Computed values

compound & case & theory & remark & result \\
\hline
aqueous Si(OH)$_3$-CH$_2$Si(OH)$_3$ + OH⁻ reaction (Si-C bond broken, SiC or SiCO cluster model) & 3 further explicit waters, etchant at 1 mol/L, associative path & ωB97M-V/SMD//B3LYP-D4 & this method missed its lab check & ΔE$_{elec}$ of the reactant complex vs. separated reactants -97.2 kJ/mol; electronic energy of the first transition state (Si–O bond formation with hydrogen transfer) with respect to the isolated reactants -46.9 kJ/mol; electronic energy of the intermediate (IM, adduct) relative to the separated-reactant asymptote -73.7 kJ/mol; E$_{elec}$(TS2, Si–C breaking and H transfer) − E$_{elec}$(separated reactants) 2.8 kJ/mol; relative electronic energy of the product complex (separated reactants set to zero) -193.4 kJ/mol \\
the aqueous cleavage of the Si-N bond of Si(OH)3-NH2 (a cluster model of silicon nitride) by water (helped by HF) & 3 further explicit waters, etchant at 1 mol/L, associative path & ωB97M-V/SMD//B3LYP-D4 & this method missed its lab check & ΔE$_{elec}$ of the reactant complex vs. separated reactants -68.8 kJ/mol; ΔE$_{elec}$ of TS1 (Si-O formation) vs. separated reactants -64.0 kJ/mol; electronic energy of the intermediate (IM, adduct) relative to the separated-reactant asymptote -84.9 kJ/mol; E$_{elec}$(TS2, Si–N breaking and H transfer) − E$_{elec}$(separated reactants) -58.0 kJ/mol; relative electronic energy of the product complex (separated reactants set to zero) -133.0 kJ/mol \\
oxidation of the Si–Si bond in the silicon cluster model SiF$_3$-Si(SiH$_3$)$_3$ by HO$_2$⁻ in aqueous solution & 3 further explicit waters, etchant at 1 mol/L, multistep oxidation & ωB97M-V/SMD//B3LYP-D4 & this method missed its lab check & ΔE$_{elec}$ of the reactant complex vs. separated reactants -37.0 kJ/mol; electronic energy of the intermediate (IM, adduct) relative to the separated-reactant asymptote -128.1 kJ/mol; electronic energy of the second transition state relative to the separated reactants (2 Si-O bonds form, Si-Si breaks, O-O breaks and 2 H transfers) -82.7 kJ/mol; relative electronic energy of the product complex (separated reactants set to zero) -649.1 kJ/mol \\
aqueous-phase oxidation of Si(GeH$_3$)(OH)$_2$-GeH$_3$ (a model cluster for SiGe) with H$_2$SO$_5$ at the Si-Ge bond & 3 further explicit waters, etchant at 1 mol/L, its parts already together, one-step oxidation & ωB97M-V/SMD//B3LYP-D4 & this method missed its lab check & ΔE$_{elec}$ of the reactant complex vs. separated reactants -49.2 kJ/mol; relative electronic energy of the product complex (separated reactants set to zero) -537.3 kJ/mol \\
the aqueous cleavage of the Ge-Ge bond of GeH2(GeH3)-GeH3 (a cluster model of germanium) by HF2⁻ with NH4⁺ & 3 further explicit waters, etchant at 1 mol/L, its parts already together, direct path with no adduct & ωB97M-V/SMD//B3LYP-D4 & this method missed its lab check & ΔE$_{elec}$ of the reactant complex vs. separated reactants -29.9 kJ/mol; electronic energy of the first intermediate relative to the separated reactants (with the bond broken and a new group on the center) 97.0 kJ/mol; electronic energy of IM2 (bond cleaved, new group attached to the centre) with respect to the isolated reactants 96.0 kJ/mol; electronic energy of TS3 (H transfer) relative to the separated reactants 105.6 kJ/mol; relative electronic energy of the product complex (separated reactants set to zero) -17.4 kJ/mol \\
Si–Si acid hydrolysis of SiH$_2$(SiH$_3$)-SiH$_3$ (silicon cluster model, aqueous, with H$_3$O⁺) & 3 further explicit waters, etchant at 1 mol/L, direct path with no adduct & ωB97M-V/SMD//B3LYP-D4 & this method missed its lab check; probably too high, as the hydronium must stay beside the bond & ΔE$_{elec}$ of the reactant complex vs. separated reactants -19.3 kJ/mol; electronic energy of the transition state relative to the separated reactants (Si-O forms, Si-Si breaks and 2 H transfers) 124.2 kJ/mol; relative electronic energy of the product complex (separated reactants set to zero) -70.4 kJ/mol \\
Si–N bond cleavage in the silicon nitride cluster model Si(NHSiH$_3$)$_2$(OH)-NHSiH$_3$ by F⁻ with NH$_4$⁺ in aqueous solution & 3 further explicit waters, etchant at 1 mol/L, its parts already together, associative path & ωB97M-V/SMD//B3LYP-D4 & this method missed its lab check & ΔE$_{elec}$ of the reactant complex vs. separated reactants -50.2 kJ/mol; ΔE$_{elec}$ of TS1 (Si-F formation) vs. separated reactants 12.2 kJ/mol; electronic energy of the intermediate (IM, adduct) relative to the separated-reactant asymptote -47.6 kJ/mol; electronic energy of the second saddle point (Si-N breaking) relative to the separated-reactant asymptote -31.2 kJ/mol; relative electronic energy of the product complex (separated reactants set to zero) -58.8 kJ/mol \\
aqueous oxidation of the Si-H bond of Si(BH3⁻)(SiH3)(OH)-H (a cluster model of silicon with boron) by H2O2 & 3 further explicit waters, etchant at 1 mol/L, one-step oxidation & ωB97M-V/SMD//B3LYP-D4 & this method missed its lab check & ΔE$_{elec}$ of the reactant complex vs. separated reactants -36.2 kJ/mol; relative electronic energy of the product complex (separated reactants set to zero) -481.7 kJ/mol \\
hydrolytic cleavage of the silicon–tin bond of the SiGeSn model compound SiF$_3$-SnH$_3$ by H2O in an aqueous medium & 3 further explicit waters, in pure water, associative path & ωB97M-V/SMD//B3LYP-D4 & this method missed its lab check & ΔE$_{elec}$ of the reactant complex vs. separated reactants -21.9 kJ/mol; ΔE$_{elec}$ of TS1 (Si-O formation) vs. separated reactants -23.6 kJ/mol; relative electronic energy of the first intermediate (adduct, separated reactants = 0) -33.4 kJ/mol; electronic energy ΔE of the second TS (transfer of H) measured from the separated reactants -23.4 kJ/mol; electronic energy of the adduct intermediate IM2 with respect to the separated reactants -36.9 kJ/mol; electronic energy of the silicon–tin bond cleavage transition state (TS3) referenced to the infinitely separated reactants 4.8 kJ/mol \\
the aqueous cleavage of the Si-O bond of Si(OH)-O at a corner of the cage Si4O6, whose other corners bear H (a cluster model of SiO2) by HF with H3O⁺ & 3 further explicit waters, etchant at 1 mol/L, its parts already together, associative path & ωB97M-V/SMD//B3LYP-D4 & this method missed its lab check & ΔE$_{elec}$ of the reactant complex vs. separated reactants -37.2 kJ/mol; electronic energy of the first transition state (Si–F bond formation with hydrogen transfer) with respect to the isolated reactants -18.9 kJ/mol; electronic energy of the intermediate (IM, adduct) relative to the separated-reactant asymptote -45.1 kJ/mol; E$_{elec}$(TS2, Si–O breaking and H transfer) − E$_{elec}$(separated reactants) -25.3 kJ/mol; relative electronic energy of the product complex (separated reactants set to zero) -126.5 kJ/mol \\
Si-Si bond scission by HF(aq) in SiH$_2$(OH)-Si(SiH$_3$)(GeH$_3$)$_2$ (a molecular model of SiGe) & 3 further explicit waters, etchant at 1 mol/L, associative path & ωB97M-V/SMD//B3LYP-D4 & this method missed its lab check & ΔE$_{elec}$ of the reactant complex vs. separated reactants -38.3 kJ/mol; electronic energy of the first transition state (Si–F bond formation with 2 hydrogen transfers) with respect to the isolated reactants -10.6 kJ/mol; relative electronic energy of the first intermediate (adduct, separated reactants = 0) -17.9 kJ/mol; E$_{elec}$ of the Si–Si cleavage transition state TS2 relative to the sum of the isolated reactant energies -1.1 kJ/mol; electronic energy of IM2 (bond cleaved, new group attached to the centre) with respect to the isolated reactants -13.8 kJ/mol; electronic energy of TS3 (H transfer) relative to the separated reactants -4.9 kJ/mol \\
aqueous etching reaction in which HF acts with HCl to split the Si–N bond of Si(NH$_2$)$_2$F-NHSiH$_3$ (a model cluster for Si3N4) & 3 further explicit waters, etchant at 1 mol/L, its parts already together, associative path & ωB97M-V/SMD//B3LYP-D4 & this method missed its lab check & ΔE$_{elec}$ of the reactant complex vs. separated reactants -83.9 kJ/mol; electronic energy of the first transition state (Si–F bond formation with hydrogen transfer) with respect to the isolated reactants -82.2 kJ/mol; relative electronic energy of the first intermediate (adduct, separated reactants = 0) -145.4 kJ/mol; electronic energy ΔE of the second TS (transfer of H) measured from the separated reactants -122.8 kJ/mol; electronic energy of the adduct intermediate IM2 with respect to the separated reactants -153.1 kJ/mol; electronic energy at the third saddle point (forming Si···O bond) with the separated reactants taken as zero -139.8 kJ/mol \\
aqueous-phase Si–F bond cleavage by H2O in a Si(SiH$_3$)$_3$–F cluster representing silicon after halogen etching & 6 further explicit waters, in pure water, associative path & ωB97M-V/SMD//B3LYP-D4 & this method missed its lab check & ΔE$_{elec}$ of the reactant complex vs. separated reactants -36.9 kJ/mol; electronic energy of the intermediate (IM, adduct) relative to the separated-reactant asymptote -28.8 kJ/mol; E$_{elec}$(TS2, Si–F breaking and H transfer) − E$_{elec}$(separated reactants) 12.9 kJ/mol; relative electronic energy of the product complex (separated reactants set to zero) -22.8 kJ/mol \\
aqueous cleavage of the Si-N bond of Si(OH)2-NH in the ring Si(OH)2NH(SiH2NH) (a cluster model of silicon nitride) by water & 3 further explicit waters, in pure water, associative path & ωB97M-V/SMD//B3LYP-D4 & this method missed its lab check & ΔE$_{elec}$ of the reactant complex vs. separated reactants -36.9 kJ/mol; ΔE$_{elec}$ of TS1 (Si-O formation) vs. separated reactants -20.4 kJ/mol; electronic energy of the intermediate (IM, adduct) relative to the separated-reactant asymptote -24.1 kJ/mol; electronic energy of the second transition state (Si–N bond breaking with 3 hydrogen transfers) with respect to the isolated reactants -19.6 kJ/mol; relative electronic energy of the product complex (separated reactants set to zero) -147.0 kJ/mol \\
Si-Si oxidation by H$_2$O$_2$(aq) at SiH(OH)-Si (edge of H-passivated Si10 cage, Si(100) cluster model) & 3 further explicit waters, etchant at 1 mol/L, multistep oxidation & ωB97M-V/SMD//B3LYP-D4 & this method missed its lab check & ΔE$_{elec}$ of the reactant complex vs. separated reactants -37.8 kJ/mol; electronic energy of the first transition state (Si–O bond formation with hydrogen transfer) with respect to the isolated reactants 10.7 kJ/mol; relative electronic energy of the first intermediate (adduct, separated reactants = 0) 7.9 kJ/mol; electronic energy ΔE of the second TS (transfer of H) measured from the separated reactants 21.1 kJ/mol; electronic energy of the adduct intermediate IM2 with respect to the separated reactants 14.7 kJ/mol; electronic energy of the third transition state relative to the separated reactants (Si-O forms, Si-Si breaks, O-O breaks and 3 H transfers) 29.2 kJ/mol \\
the aqueous cleavage of the Si-O bond of Si(OSiH3)(OH)2-OSiH3 (a cluster model of SiO2) by HCl & 3 further explicit waters, etchant at 1 mol/L, its parts already together, associative path & ωB97M-V/SMD//B3LYP-D4 & this method missed its lab check & ΔE$_{elec}$ of the reactant complex vs. separated reactants -48.4 kJ/mol; electronic energy of the first transition state (Si–Cl bond formation with 2 hydrogen transfers) with respect to the isolated reactants 20.0 kJ/mol; electronic energy of the intermediate (IM, adduct) relative to the separated-reactant asymptote 18.3 kJ/mol; electronic energy of the second saddle point (Si-O breaking) relative to the separated-reactant asymptote 23.6 kJ/mol; relative electronic energy of the product complex (separated reactants set to zero) 2.1 kJ/mol \\
Sc–N bond cleavage in Sc(OH)$_2$(H$_2$O)-NHSc(OH)$_2$(H$_2$O) (a cluster model of ScN) by OH⁻ in aqueous solution & 3 further explicit waters, etchant at 1 mol/L, hydrolysis & ωB97M-V/SMD//B3LYP-D4 & this method missed its lab check; includes the metal's uptake of water; the metal may hold too few waters; forms with a further bridge, which can be much lower, were left out & ΔE$_{elec}$ of the reactant complex vs. separated reactants -180.1 kJ/mol; electronic energy of the transition state relative to the separated reactants (Sc-N breaks and H transfer) -132.0 kJ/mol; relative electronic energy of the product complex (separated reactants set to zero) -215.3 kJ/mol \\
aqueous cleavage of the Si-O bond of SiH-O at a corner of the cage Si4O6, whose other corners bear H (a cluster model of hydrogen silsesquioxane) by HF & 3 further explicit waters, etchant at 1 mol/L, associative path & ωB97M-V/SMD//B3LYP-D4 & this method missed its lab check & ΔE$_{elec}$ of the reactant complex vs. separated reactants -18.9 kJ/mol; electronic energy of the first transition state (Si–F bond formation with hydrogen transfer) with respect to the isolated reactants -13.4 kJ/mol; electronic energy of the intermediate (IM, adduct) relative to the separated-reactant asymptote -39.9 kJ/mol; electronic energy of the second transition state (Si–O bond breaking with 2 hydrogen transfers) with respect to the isolated reactants -32.4 kJ/mol; relative electronic energy of the product complex (separated reactants set to zero) -99.9 kJ/mol \\
bond-breaking attack of water aided by F⁻ on the Si–Si bond of the Si model cluster Si(OH)$_3$-SiH$_3$ in aqueous solution & 3 further explicit waters, etchant at 1 mol/L, associative path & ωB97M-V/SMD//B3LYP-D4 & this method missed its lab check & ΔE$_{elec}$ of the reactant complex vs. separated reactants -58.6 kJ/mol; ΔE$_{elec}$ of TS1 (Si-O formation) vs. separated reactants -12.4 kJ/mol; relative electronic energy of the first intermediate (adduct, separated reactants = 0) -15.5 kJ/mol; electronic energy of the second transition state relative to the separated reactants (Si-Si breaks and H transfer) 11.9 kJ/mol; electronic energy of IM2 (bond cleaved, new group attached to the centre) with respect to the isolated reactants -17.1 kJ/mol; electronic energy of the third transition state (3 hydrogen transfers) with respect to the isolated reactants -5.6 kJ/mol \\
aqueous-phase Si–H bond breaking induced by HF$_2$⁻ in the SiH(GeH$_3$)F–H cluster representing SiGe & 3 further explicit waters, etchant at 1 mol/L, associative path & ωB97M-V/SMD//B3LYP-D4 & this method missed its lab check & ΔE$_{elec}$ of the reactant complex vs. separated reactants -27.8 kJ/mol; electronic energy of the first transition state (Si–F bond formation with hydrogen transfer) with respect to the isolated reactants -33.1 kJ/mol; electronic energy of the intermediate (IM, adduct) relative to the separated-reactant asymptote -54.8 kJ/mol; E$_{el}$(TS2, Si–H breaking and H transfer) − E$_{el}$(separated reactants) 7.2 kJ/mol; relative electronic energy of the product complex (separated reactants set to zero) -132.1 kJ/mol \\
aqueous Si–O hydrolysis (cluster: Si(OSiH$_3$)$_2$(OH)-OSiH$_3$, model for: SiO$_2$, reagent: H2O, assisting species: HF) & 3 further explicit waters, etchant at 1 mol/L, associative path & ωB97M-V/SMD//B3LYP-D4 & this method missed its lab check & ΔE$_{elec}$ of the reactant complex vs. separated reactants -39.6 kJ/mol; ΔE$_{elec}$ of TS1 (Si-O formation) vs. separated reactants -9.9 kJ/mol; electronic energy of the intermediate (IM, adduct) relative to the separated-reactant asymptote -15.1 kJ/mol; electronic energy of the second transition state (Si–O bond breaking with 2 hydrogen transfers) with respect to the isolated reactants 19.7 kJ/mol; relative electronic energy of the product complex (separated reactants set to zero) -25.5 kJ/mol \\
aqueous cleavage of the Si-O bond of SiF3-OSO2OH (a cluster model of SiO2 in sulfuric acid) by F⁻ & 3 further explicit waters, etchant at 1 mol/L, associative path & ωB97M-V/SMD//B3LYP-D4 & this method missed its lab check & ΔE$_{elec}$ of the reactant complex vs. separated reactants -144.3 kJ/mol; electronic energy of the first transition state (Si–F bond formation with hydrogen transfer) with respect to the isolated reactants -142.6 kJ/mol; relative electronic energy of the first intermediate (adduct, separated reactants = 0) -204.8 kJ/mol; electronic energy of the second transition state relative to the separated reactants (Si-O forms and H transfer) -189.0 kJ/mol; electronic energy of the adduct intermediate IM2 with respect to the separated reactants -215.2 kJ/mol; electronic energy of the third transition state (2 hydrogen transfers) with respect to the isolated reactants -190.6 kJ/mol \\
the aqueous cleavage of the Si-C bond of Si(CH2SiH3)F2-CH2SiH3 (a cluster model of SiC or SiCO) by HF2⁻ & 3 further explicit waters, etchant at 1 mol/L, associative path & ωB97M-V/SMD//B3LYP-D4 & this method missed its lab check & ΔE$_{elec}$ of the reactant complex vs. separated reactants -26.8 kJ/mol; ΔE$_{elec}$ of TS1 (Si-F formation) vs. separated reactants -23.1 kJ/mol; electronic energy of the intermediate (IM, adduct) relative to the separated-reactant asymptote -41.1 kJ/mol; E$_{elec}$(TS2, Si–C breaking and H transfer) − E$_{elec}$(separated reactants) 80.3 kJ/mol; relative electronic energy of the product complex (separated reactants set to zero) -153.5 kJ/mol \\
Ga(OH)$_2$(H$_2$O)-OGa(OH)$_2$(H$_2$O) + 2 HF reaction (aqueous, Ga-O cleavage, Ga$_2$O$_3$ cluster model) & 3 further explicit waters, etchant at 1 mol/L, its parts already together, a path on which the metal first binds the new group & ωB97M-V/SMD//B3LYP-D4 & this method missed its lab check; includes the metal's uptake of water; the metal may hold too few waters; forms with a further bridge, which can be much lower, were left out & ΔE$_{elec}$ of the reactant complex vs. separated reactants -101.0 kJ/mol; ΔE$_{elec}$ of TS1 (Ga-F formation) vs. separated reactants -66.8 kJ/mol; E$_{el}$(INT1, bond intact, new non-water group on the metal) − E$_{el}$(separated reactants) -131.8 kJ/mol; second-transition-state electronic energy ΔE measured from the isolated reactants (Ga–F bond making) -106.6 kJ/mol; second-intermediate electronic energy (bond not yet cleaved, incoming non-water group coordinated to the metal, zero at infinitely separated reactants) -165.6 kJ/mol; electronic energy of the gallium–oxygen bond cleavage transition state (TS3) referenced to the infinitely separated reactants -121.0 kJ/mol \\
Ge–Ge bond rupture on H₂O attack in aqueous medium (germanium represented by the cluster GeF$_3$–GeH$_3$) & 3 further explicit waters, in pure water, associative path & ωB97M-V/SMD//B3LYP-D4 & this method missed its lab check & ΔE$_{elec}$ of the reactant complex vs. separated reactants -21.3 kJ/mol; relative electronic energy of the first intermediate (adduct, separated reactants = 0) -32.4 kJ/mol; second-transition-state electronic energy ΔE measured from the isolated reactants (Ge–O bond making) -21.0 kJ/mol; electronic energy of the adduct intermediate IM2 with respect to the separated reactants -23.3 kJ/mol; electronic energy of the third transition state relative to the separated reactants (Ge-Ge breaks and 2 H transfers) 140.3 kJ/mol; relative electronic energy of the product complex (separated reactants set to zero) -24.8 kJ/mol \\
aqueous Si–N hydrolysis of the Si(NH$_2$)$_3$-NHSiH$_3$ cluster model of SiN_x with water as the attacking species & 3 further explicit waters, in pure water, associative path & ωB97M-V/SMD//B3LYP-D4 & this method missed its lab check & ΔE$_{elec}$ of the reactant complex vs. separated reactants -36.4 kJ/mol; ΔE$_{elec}$ of TS1 (Si-O formation) vs. separated reactants 29.5 kJ/mol; relative electronic energy of the first intermediate (adduct, separated reactants = 0) -72.6 kJ/mol; electronic energy ΔE of the second TS (transfer of H) measured from the separated reactants -12.0 kJ/mol; electronic energy of the adduct intermediate IM2 with respect to the separated reactants -28.5 kJ/mol; electronic energy of TS3 (H transfer) relative to the separated reactants -23.0 kJ/mol \\
aqueous-phase hydrolysis of the Si-C linkage by H$_3$O⁺ in the SiF$_3$-CH$_3$ cluster representing a low-κ organosilicate dielectric & 3 further explicit waters, etchant at 1 mol/L, associative path & ωB97M-V/SMD//B3LYP-D4 & this method missed its lab check; probably too high, as the hydronium must stay beside the bond & ΔE$_{elec}$ of the reactant complex vs. separated reactants -14.5 kJ/mol; electronic energy of the first transition state (Si–O bond formation with hydrogen transfer) with respect to the isolated reactants 35.7 kJ/mol; relative electronic energy of the first intermediate (adduct, separated reactants = 0) 12.3 kJ/mol; electronic energy of the second transition state relative to the separated reactants (Si-O forms and H transfer) 62.2 kJ/mol; electronic energy of the adduct intermediate IM2 with respect to the separated reactants 20.8 kJ/mol; electronic energy of the silicon–oxygen bond cleavage transition state (TS3) referenced to the infinitely separated reactants 36.9 kJ/mol \\
aqueous cleavage of the Si-O bond of Si(CH3)3-OSi(OH)3 (a cluster model of a silylated oxide or low-k film) by H2SO4 & 3 further explicit waters, etchant at 1 mol/L, its parts already together, direct path with no adduct & ωB97M-V/SMD//B3LYP-D4 & this method missed its lab check & ΔE$_{elec}$ of the reactant complex vs. separated reactants -55.8 kJ/mol; electronic energy of the transition state relative to the separated reactants (Si-O forms, Si-O breaks and 2 H transfers) 27.2 kJ/mol; relative electronic energy of the product complex (separated reactants set to zero) -44.1 kJ/mol \\
rupture of the Si–N linkage of Si(NH$_2$)$_3$–NHSi(NH$_2$)$_3$ (a molecular model of silicon nitride) by HF and H$_3$O⁺ acting together in water & 3 further explicit waters, etchant at 1 mol/L, its parts already together, associative path & ωB97M-V/SMD//B3LYP-D4 & this method missed its lab check & ΔE$_{elec}$ of the reactant complex vs. separated reactants -156.0 kJ/mol; ΔE$_{elec}$ of TS1 (Si-F formation) vs. separated reactants -147.2 kJ/mol; relative electronic energy of the first intermediate (adduct, separated reactants = 0) -208.0 kJ/mol; electronic energy ΔE of the second TS (transfer of H) measured from the separated reactants -177.9 kJ/mol; electronic energy of the adduct intermediate IM2 with respect to the separated reactants -238.2 kJ/mol; electronic energy at the third saddle point (forming Si···O bond) with the separated reactants taken as zero -179.2 kJ/mol \\
aqueous Si–O bond cleavage by H2O, assisted by H$_3$PO$_4$, in the low-k organosilicate model cluster Si(CH$_3$)(OH)$_2$-OSiH$_3$ & 3 further explicit waters, etchant at 1 mol/L, associative path & ωB97M-V/SMD//B3LYP-D4 & this method missed its lab check & ΔE$_{elec}$ of the reactant complex vs. separated reactants -49.6 kJ/mol; ΔE$_{elec}$ of TS1 (Si-O formation) vs. separated reactants 12.7 kJ/mol; electronic energy of the intermediate (IM, adduct) relative to the separated-reactant asymptote 12.0 kJ/mol; electronic energy of the second transition state (Si–O bond breaking with 2 hydrogen transfers) with respect to the isolated reactants 41.0 kJ/mol; relative electronic energy of the product complex (separated reactants set to zero) -25.0 kJ/mol \\
hydrolytic cleavage of the silicon–germanium bond of the SiGe model compound Si(GeH$_3$)$_2$F-GeH$_3$ by H2O in an aqueous medium & 3 further explicit waters, in pure water, associative path & ωB97M-V/SMD//B3LYP-D4 & this method missed its lab check & ΔE$_{elec}$ of the reactant complex vs. separated reactants -30.8 kJ/mol; electronic energy of the first transition state (Si–O bond formation with 2 hydrogen transfers) with respect to the isolated reactants 23.7 kJ/mol; relative electronic energy of the first intermediate (adduct, separated reactants = 0) 22.8 kJ/mol; electronic energy of the second saddle point (Si-Ge breaking) relative to the separated-reactant asymptote 34.5 kJ/mol; electronic energy of IM2 (bond cleaved, new group attached to the centre) with respect to the isolated reactants 31.6 kJ/mol; electronic energy of the third transition state (2 hydrogen transfers) with respect to the isolated reactants 42.7 kJ/mol \\
aqueous cleavage of the Si-As bond of SiH2(OH)-AsH2 (a cluster model of arsenic-doped silicon) by OH⁻ & 3 further explicit waters, etchant at 1 mol/L, associative path & ωB97M-V/SMD//B3LYP-D4 & this method missed its lab check & ΔE$_{elec}$ of the reactant complex vs. separated reactants -74.3 kJ/mol; electronic energy of the first transition state (Si–O bond formation with hydrogen transfer) with respect to the isolated reactants -25.6 kJ/mol; relative electronic energy of the first intermediate (adduct, separated reactants = 0) -69.0 kJ/mol; electronic energy of the second saddle point (Si-As breaking) relative to the separated-reactant asymptote -68.1 kJ/mol; electronic energy of IM2 (bond cleaved, new group attached to the centre) with respect to the isolated reactants -99.3 kJ/mol; electronic energy of TS3 (H transfer) relative to the separated reactants -73.9 kJ/mol \\